Within HSE06, interstitial Co in Ge4Se3S (P-1) (an ordered alloy) is found to have a Co–S nearest-neighbour bond length for charge +2 of 2.30 angstrom, a Co–Ge nearest-neighbour bond length for charge +1 of 2.33 angstrom, a Co–S nearest-neighbour bond length for charge 0 of 2.26 angstrom and a Co–S nearest-neighbour bond length for charge -1 of 2.23 angstrom.